DFT results

A (10$\bar{1}$0) slab of WZ AlAs (film thickness 6.9 Å) was studied in SCAN, where its E$_{vac}$ − E$_{VBM}$ equals 5.64 eV. Experiment gives AlAs (F-43m) an ionisation energy of 6 eV.
A sheet of HfZrS$_4$ was studied in DFT-PBE, where its E$_{vac}$ − E$_{VBM}$ equals 6.43 eV.